## BeTe (space group F-43m)
derived from HSE06 and from an estimate of the branch point (r2SCAN) results
shifted height of the branch point above the valence-band top: 1.035 eV

## orthorhombic BaCdO2 (space group No. 62)
derived from HSE06 and from an estimate of the branch point (r2SCAN+rVV10) results
shifted height of the branch point above the valence-band top: 2.139 eV